DFT results

Within r2SCAN, a (111)-oriented Hf2IrAl3 surface [Ama2, no. 40] is found to have a specific surface energy of 2.12 J/m^2.
The (001) surface of CsLiYTe3 [Cmcm] was studied in r2SCAN+rVV10, where its specific surface energy equals 0.28 J/m^2.
a (11-2)-oriented Be2ClF7 surface [Cc, no. 9] was studied in r2SCAN+rVV10, where its specific surface energy equals 0.49 J/m^2.
Within r2SCAN, the (101) surface of Nb6IrSi [P-4m2] is found to have a specific surface energy of 2.47 J/m^2.
Within r2SCAN+rVV10, the (221) surface of ScIr3B [Pm-3m] is found to have a specific surface energy of 2.63 J/m^2.
a (001)-oriented Ag2HgGeS4 surface [I-42m, no. 121] was studied in r2SCAN, where its specific surface energy equals 0.30 J/m^2.
Within r2SCAN, a (1-21)-oriented Cs2LuGaO4 surface [P1, no. 1] is found to have a specific surface energy of 0.74 J/m^2.
Within r2SCAN, the (010) surface of CoAsO4 [Cmmm] (no spin) is found to have a specific surface energy of 0.94 J/m^2.
The (100) surface of CdZnAl4O8 [F-43m] was studied in r2SCAN (remark: may be polar), where its specific surface energy equals 1.95 J/m^2.
Within r2SCAN, a (10-1)-oriented In8Hf2O15 surface [C2/c, no. 15] is found to have a specific surface energy of 0.60 J/m^2.
a (120)-oriented Lu5TiPt6 surface [Amm2, no. 38] was studied in r2SCAN, where its specific surface energy equals 1.44 J/m^2.
a (0001)-oriented NaLiYScSeS3 surface [R3m, no. 160] was studied in r2SCAN (remark: may be polar), where its specific surface energy equals 1.34 J/m^2.
Within PBEsol, the (0001) surface of Ta9C5 [R-3m] is found to have a specific surface energy of 3.11 J/m^2.
Within r2SCAN, a (301)-oriented Ta2N surface [P42/mnm, no. 136] is found to have a specific surface energy of 2.77 J/m^2.
Within r2SCAN, a (11-20)-oriented N-phase NaNbO3 surface is found to have a specific surface energy of 1.12 J/m^2.
Within r2SCAN, the (311) surface of LaThGe2MoN7 [Cmm2] (remark: may be polar) is found to have a specific surface energy of 1.41 J/m^2.
a (110)-oriented WNiB2 surface [Pmma, no. 51] (no spin) was studied in r2SCAN, where its specific surface energy equals 2.46 J/m^2.
a (001)-oriented NaLaCo4P4 surface [P4/mmm, no. 123] was studied in r2SCAN, where its specific surface energy equals 0.55 J/m^2.
Within r2SCAN, a (211)-oriented Co4Zn9 surface [I-43m, no. 217] is found to have a specific surface energy of 1.51 J/m^2.
a (001)-oriented Mn2FeCo2 surface [I4/mmm, no. 139] was studied in r2SCAN, where its specific surface energy equals 1.65 J/m^2.
The (110) surface of Na4AgAu [P4/mcc] was studied in r2SCAN, where its specific surface energy equals 0.38 J/m^2.
a (122)-oriented HfZrNbAl surface [Amm2, no. 38] was studied in r2SCAN, where its specific surface energy equals 1.91 J/m^2.
a (210)-oriented BeAl2O4 surface [Fd-3m, no. 227] was studied in r2SCAN, where its specific surface energy equals 2.06 J/m^2.
Within r2SCAN, a (111)-oriented Ba8Pb2Sn3Sb3O24 surface [Pm-3m, no. 221] is found to have a specific surface energy of 0.99 J/m^2.